Calculated properties

Ta2PdAl3 (space group P63/mmc) | DFT (r2SCAN) | mean atomic volume 15.3 Å³/atom